Crystal & Space group & System & Method & Remark & Result \\
\hline
gaseous Te(NH2)(NEtMe)⁺ & - & doublet, cation of: amido(ethylmethylamido)tellurium & ωB97X-D3(BJ) & the ion is at best metastable & net Hirshfeld charge on the Te atom 0.57 e; q_Hirshfeld(NH2 ligand) 0.05 e; Hirshfeld charge on the NEtMe ligand 0.37 e; integrated spin density on the Te atom (Hirshfeld partitioning) 0.41; Hirshfeld spin on NH2 0.02; Hirshfeld spin population on the NEtMe ligand 0.57 \\
transfer of one H atom from adsorbed cyclo[CH(CH2CH3)CH2CH2CH2CH2] to the surface, giving cyclo[C(CH2CH3)CH2CH2CH2CH2]*, on the silicon-terminated (111) facet of CoSi2 & - & - & rev-vdW-DF2 & not checked against measurements & reaction energy relative to isolated adsorbed species, without coadsorbate interactions 0.04 eV \\
reaction SiH* → H* + Si* on Si-terminated hexagonal MoSi2(10-11) & - & - & optB88-vdW//rev-vdW-DF2 & not checked against measurements & reaction energy relative to isolated adsorbed species, without coadsorbate interactions -0.17 eV \\
bixbyite indium(III) oxide & #206 & H interstitial, in the q = +1 charge state & DFT (PBEsol) & - & distance between H and its nearest O neighbour 1.01 angstrom; H–O stretching force constant for the nearest O atom 31.4 eV/Å²; H–O distance to the 2nd nearest O atom 1.72 angstrom; H–O stretching force constant for the 2nd nearest O atom -2.0 eV/Å²; distance between H and its nearest In neighbour 2.26 angstrom; H–In stretching force constant for the nearest In atom 3.0 eV/Å² \\
dissociation of adsorbed SiCl3I into adsorbed SiCl3 and I on the Si-terminated (111) surface of C54-phase TiSi2 with 8.8 preadsorbed Si atoms per nm² & - & A = 1.36 nm² & rev-vdW-DF2 & this method missed its lab check on clean surfaces' barriers & activation barrier relative to the adsorbed reactant 0.40 eV; reverse Ea relative to isolated adsorbed products 1.22 eV; TS energy vs. gas-phase reactant -0.09 eV \\
TiO2:Al (rutile, 2 Al_Ti + 1 V_O in 16 f.u.) & - & most stable configuration found, (101)-oriented film pseudomorphic on SnO2, P1 symmetry & r2SCAN+rVV10 & not checked against measurements; the rutile cell can't hold a distortion that may lower it; for one orientation of the dopants & normalized projection of the VBM onto O atoms 0.96; Ti-projected weight of the conduction band edge 0.93; O-projected weight of the conduction band edge 0.07 \\
amorphous Al2O3 surface bearing 7.2 OH groups per nm² & - & reaction O-H* + Hf(NMe2)4 → O-Hf(NMe2)3* + HNMe2 (Hf(NMe2)4 = tetrakis(dimethylamido)hafnium) at a full inhibitor layer of acetylacetone (enol) (bound by Hacac + OH* → C5H7O2* + H2O; 3.6 per nm²), supercell area of 1.11 nm² & rev-vdW-DF2//r2SCAN+rVV10 & not checked against measurements; from a constrained structure, not a true saddle; one patch of a glass that a learned potential made; the slab has a lower form & ΔETS (vs. separated reactants) 1.32 eV; transition-state energy relative to the adsorbed state 1.90 eV \\
dissociative (e,2e) reaction of gas-phase BH(OH2) leading to neutral B(OH2) and the H⁺ ion & - & - & PBE0-D3(BJ)//ωB97X-D3(BJ) & not checked against measurements; a structure keeps a stray imaginary mode; the neutral has a lower form & thermochemical reaction threshold ΔE(0 K) 17.10 eV \\
Ge-doped orthorhombic Pbcn HfO2 with 18.8% of cation sites doped & - & zero stress, one Hf26Ge6O64 special quasirandom structure (SQS) & DFT (PBEsol) & not checked against measurements & theoretical energy gap (counting any defect levels) 3.70 eV \\
amorphous ZrO2/amorphous Al2O3 heterostructure & - & Zr atom (bonded to 6 O at 1.97 to 2.25 Å; 6.0 Å into the amorphous ZrO2 from the interface) in a stack & HSE06 hybrid DFT & one small model of the interface & Zr IAO charge (ground state) 1.60 e \\
diamond cubic silicon & - & Ir at a substitutional site, charge 0, spin 1/2, about C3v symmetry, nucleus: Ir with 4 Si at 2.31 to 2.34 Å, part of the defect and with the most spin & PBEsol on HSE06 geometries & transition-metal guests' couplings missed their lab check; the orbital term is left out, and may be large; the isotropic part lacks core polarization & axial ¹⁹³Ir hyperfine coupling b (A∥ = a + 2b) 17.5 MHz \\
wurtzite gallium(III) nitride & #186 & Ti interstitial, charge +3, spin 1/2, about Cs symmetry, nucleus: Ti with 6 N at 1.83 to 2.68 Å and 5 Ga at 2.46 to 2.58 Å, part of the defect and with the most spin & r2SCAN on HSE06 geometries & not checked against measurements & nuclear quadrupole coupling constant CQ of ⁴⁷Ti 20.4 MHz \\
Rh(C2H4)2Cp adsorbed on Rh(211) & - & - & optB88-vdW//rev-vdW-DF2 & the same calculation in rev-vdW-DF2 missed its lab check; some starts fell apart, so it may be short-lived & formation energy (against Rh(C2H4)2Cp(g)) -2.90 eV; ΔEf (vs. Rh(s), CH4(g), H2(g)) 7.46 eV \\
1:1 reaction of aqueous [MoO4]²⁻ with dissolved C6H6O yielding [MoO3(C6H5O)(OH)]²⁻ & - & ligand, in any protonation state: phenolate & PBE0-D3(BJ)/SMD//B3LYP-D4 with 12 explicit outer waters & not checked against measurements, and ωB97M-V/SMD's mean absolute error on binding constants is 1.8 log units & logarithm of the equilibrium constant (log_10 K) at 25 °C -10.9 \\
the gas-phase reaction AlH2(EtCp) → AlH2(CH3) + cyclo[C(CH2)CHCHCHCH] & - & - & transition-state theory on PBE0-D3(BJ) with Lindemann falloff & the same calculation in ωB97M-V missed its lab check on main-group rates; a bond opens before this saddle, over an unknown barrier & common logarithm of an upper bound to k in s⁻¹ at 300 °C, N2 bath gas at 100 Pa -5.5 \\
the reaction SiH3OC(CH3)(CHC(CH3)(O))* → SiH2OC(CH3)(CHC(CH3)(O))* + H* on Sc/Si-terminated ScSi(010) (axes c < a < b) & - & - & harmonic transition-state theory on RPBE//rev-vdW-DF2 & it probably has a faster way to split & base-10 logarithm of the reactive sticking coefficient at 300 °C 0.0 \\